Q: What does band alignment (HSE06, as a correction to r2SCAN+rVV10) give for the (111) surface of Ca2GdRuO6 (space group C2/m) (remark: about 1.1 eV more on a face of like energy)?
A: The barrier for electrons from InP by HSE06 at the most stable face is 0.43 eV.

Task: estimate the band alignment (HSE06, as a correction to r2SCAN+rVV10) result for a RuScSr2O6(100) slab (space group C2/m, no. 12) (remark: from the mean of two faces 1.8 eV apart; about 1.6 eV less on a face of like energy).
Answer: barrier for electrons from InP by HSE06 at the most stable face 0.80 eV